First-principles data

Calculations on an Al atom (bonded to 3 N of the surface) of reacted AlMe3 (split into Al (on N) and 3 × CH3 (on Si)) on clean β-Si3N4(0001) slab (surface coverage 0.67 nm⁻²) with PBEsol ΔSCF on r²SCAN+rVV10 geometries (remark: its lab check passed, but had no case like this; the surface is metastable, as it has a lower form; its calibration, in a metal, may not carry over; other products may be lower) yield a core-level Al 2p3/2 binding energy (from the vacuum level of the adsorbate-free surface, calibrated to one measured line) of 80.14 eV.
Calculations on CH3C(CH)CH* → CH2C(CH)CH* + H* on the Si-terminated (10-11) surface of hexagonal MoSi2 with RPBE//rev-vdW-DF2 (remark: not checked against measurements) yield a reaction energy (each species adsorbed separately) of 0.41 eV.
With ωB97M-V/SMD//B3LYP-D4 with 12 explicit outer waters and a learned potential's vibrations, we obtain for the aqueous conversion of [La(C2H4O7P2)(H2O)5]⁻ (square antiprismatic, singlet, ligand bound by 3 phosphoryl O, protonated at alcohol O) to [La(C2H5O7P2)(OH)(H2O)5]⁻ (square antiprismatic, singlet, ligand bound by 2 phosphoryl O, protonated at alcohol O and phosphoryl O) (balanced by liquid water; ligand, in any protonation state: 1-hydroxyethane-1,1-diphosphonate) (remark: not checked against measurements; unsure by about 10 kJ/mol) a standard Gibbs energy change at 25 °C of 21.0 kJ/mol.
Calculations on SiH2Cl2(ads) → SiHCl2(ads) + H(ads) on Si-terminated NiSi2(111) with optB88-vdW//rev-vdW-DF2 (remark: not checked against measurements) yield a reaction energy (each species adsorbed separately) of -0.75 eV.
With r²SCAN+rVV10//rev-vdW-DF2, we obtain for cyclo[CCHCHCHCH] adsorbed on Al/Ni-terminated NiAl(110) precovered with 12.8 Al per nm² (A = 0.94 nm²) (remark: the same calculation in rev-vdW-DF2 missed its lab check on clean surfaces) a formation energy (against CH4(g) and H2(g)) of 6.53 eV and a change in adsorption energy from the clean surface (positive if weaker) of -0.13 eV.
Calculations on single Pd atom on freestanding pristine monolayer HfS2 in the 1T phase (at the transition state for crossing the sheet) with r²SCAN+rVV10 yield a deformation energy of the sheet of 2.70 eV.
With ωB97M-V//ωB97X-D3(BJ), we obtain for the gas-phase electron-impact dissociative ionization e + SeO2(OH) → SeO2⁺ + OH + 2e (remark: not checked against measurements) a thermochemical threshold energy at 0 K of 12.61 eV.
With CCSD(T)//ωB97X-D3(BJ), we obtain for the gas-phase dissociative electron attachment e⁻ + Ru(allyl)I → Ru(allyl)⁻ + I (remark: not checked against measurements; a ground state's spin is unsure; lacks the spin-orbit correction) a thermochemical threshold energy at 0 K of 2.81 eV.
Calculations on an ordered monolayer of the phosphonic acid C12H27O3P (R-PO(OH)2 → RPO3H* + ½ H2, R = dodecyl) on bare Co(0001) (3.81 molecules per nm², 1 per cell) with r²SCAN+rVV10 on rev-vdW-DF2 geometries (remark: this kind of calculation missed its lab check; such changes were mostly too negative) yield a change in work function on coating of -1.56 eV.
With DFT (r2SCAN), we obtain for a Zn atom (bonded to 4 O; to 5 O without the defect; 2.75 Å from the defect) at an O vacancy holding one H (charge +1; as H on metal; the missing O was bonded to 2 In, 1 Ga and 1 Zn; nearest metals Ga at 2.0 Å, In at 2.0 Å, In at 2.5 Å, Zn at 2.8 Å and Zn at 3.5 Å) in low-density amorphous InGaZnO4 (4.75 g/cm³) (remark: such values missed their lab check; a learned potential made the glass) a quadrupole coupling C_Q of ⁶⁷Zn of -44.4 MHz and a field-gradient asymmetry η of 0.86.
Calculations on the gas-phase dissociation SiMe2(NEt2)⁻ → SiMe2 + NEt2⁻ with ωB97M-V//ωB97X-D3(BJ) (remark: not checked against measurements) yield a dissociation energy at 0 K of 3.02 eV.
Calculations on the reaction AsH3(g) → AsH2* + H* (dissociative adsorption; AsH2 goes to the Si atom and H to the Sn atom) at the two atoms of one dimer (bare Si and bare Sn) on 2×1-reconstructed clean Si(001) (surface supercell of 2.36 nm²) with transition-state theory on rev-vdW-DF2//r²SCAN+rVV10 (remark: r2SCAN+rVV10 missed its lab check on barriers; a lower path may exist) yield a log10 of the rate constant of crossing the barrier in s⁻¹ (from the adsorbed state, 800 °C) of 8.7 and a log10 of the rate constant of crossing the barrier in s⁻¹ (from the adsorbed state, 1000 °C) of 9.4.
With rev-vdW-DF2, we obtain for CNH2(ads) → CNH(ads) + H(ads) on Si-terminated TaSi2(10-12) (remark: not checked against measurements; the surface itself rearranges) a reaction energy (each species adsorbed separately) of -0.23 eV.
With optB88-vdW//r²SCAN+rVV10, we obtain for the reaction CoCp(CO)2 → Co(C5H5)(CO)* + CO* (CoCp(CO)2 = dicarbonyl(cyclopentadienyl)cobalt) at a full inhibitor layer of acetylacetone (enol) (bound by Hacac → C5H7O2* + ½ H2; 2.5 per nm²), less one molecule per cell, on clean Ru(0001) surface (supercell area of 1.57 nm²) (remark: not checked against measurements; its electronic state is in doubt) a reaction energy (from the separated reactants to the adsorbed products) of -2.41 eV.
Calculations on SiClN(C(CH3)(NCH3))(CH3)* + Cl* formation from SiCl2N(C(CH3)(NCH3))(CH3)* on (100)-oriented, nickel-terminated δ-Ni2Si (axes chosen so that b < a < c) with optB88-vdW//rev-vdW-DF2 (remark: the same calculation in rev-vdW-DF2 missed its lab check) yield an activation barrier from the adsorbed reactant of 0.39 eV.
With DFT (PBEsol), we obtain for RP-structured Ca3Hf2O7 ((001) film at -2% biaxial strain, space group Cmc21, the ideal Ruddlesden-Popper cell's axes a ≤ b, single domain at 0 K and fixed strain) (remark: not checked against measurements) a mean static permittivity of 23.6, a static permittivity normal to the film of 25.2, a static permittivity along a of 22.9, a static permittivity along b of 22.9 and a static permittivity along c of 25.2.